Computed values

## Mn7Co3Ga2C2 (I4/mmm)
r2SCAN results
enthalpy of formation: -0.14 eV per atom

## Pb2OIF (No. 67)
r2SCAN results
enthalpy of formation: -1.58 eV per atom

## rutile-type MnF2
HSE06 results
band gap narrowing due to parallel spin alignment (HSE06): 1.16 eV
E_g (HSE06, FM): 3.65 eV

## BeAlSiO4F (No. 9)
r2SCAN results
density: 3.36 g cm⁻³
energy of cohesion: 6.24 eV per atom